DFT results

* Mg4Rh2SnGe [P-6m2], (11-20) surface, 4.4 Å film: DFT-r2SCAN DOS near E_F (about ±0.2 eV) 0.726 states/eV per atom
* V2MoMn [Fm-3m], (110) surface, 8.3 Å film: DFT-HSE06 DOS near E_F (about ±0.2 eV) 0.601 states/eV per atom
* Y6Bi3TeSe2 [C2/m, No. 12], (010) slab, 19.2 Å film: BEEF-vdW DOS near E_F (about ±0.2 eV) 0.527 states/eV per atom
* LaIr2GaGe [P4/nmm, No. 129]: HISS DOS near E_F (about ±0.2 eV) 0.452 states/eV per atom